Si substituting for Ti at the Σ5 (310)[001] symmetric tilt grain boundary in rock-salt TiN, substituting for Ti 2.1 Å from the boundary plane, one solute atom per 0.57 nm²
functional: r2SCAN
remark: not checked against measurements
segregation energy from a substitutional site in bulk TiN (negative if bound): -0.46 eV